Q: What does B3LYP-D4/C-PCM with no outer waters give for the aqueous species Cr(C3H4N2)2(H2O)4³⁺ (octahedral, quartet, ligand bound by 2 ring N, protonated at ring N ×2; ligand, in any protonation state: pyrazole)?
A: The shortest bond length from Cr to the ligand's ring N is 2.009 Å, the longest bond length from Cr to the ligand's ring N is 2.014 Å, the shortest bond length from Cr to water is 1.996 Å and the longest bond length from Cr to water is 2.027 Å.